Simulation summary

r2SCAN meta-GGA run on ordered Mo₀.₅W₀.₅O₃ in P4mm finished: ΔHf = -2.2 eV atom⁻¹
M08-HX run on Al₂In₄Sb₃As₃ in P-4m2 finished: calculated minimum direct energy gap = 2.744 eV, median of the energy distribution of optical transitions = 6.489 eV
N12 run on Bi₁₀NbTiLa₆ in P-31m, biaxial ε∥ = +1%, (0001) plane finished: DOS within ~0.4 eV of EF = 0.741 states/eV per atom
GGA-PBEsol run on CuGe in Immm, in the CuSi lattice finished: DOS within ~0.2 eV of EF = 0.274 states/eV per atom, mean Fermi speed = 8.770 10⁵ m/s
r2SCAN meta-GGA run on Co₂TaY₂ in Immm finished: unit-cell edge length b = 5.486 Å, unit cell dimension c = 9.183 Å, density ρ = 8.245 g/cm³, average distance from each atom to its closest neighbor = 2.605 Å
GGA-PBEsol run on NiPdMn in C2/m finished: cell volume per atom = 13 Å3/atom
r2SCAN+D4 run on Bi₂Se₃ in P2₁/m finished: me* = 0.19 m₀ [experiment: Bi2Se3 (R-3m): electron mass 0.155 m_e]
DFT-LDA run on ordered Bi₂Se₁.₅Te₁.₅ in R-3m (remark: doubtful: it includes the strain energy of another functional's geometry) finished: ΔHf = -0.3 eV atom⁻¹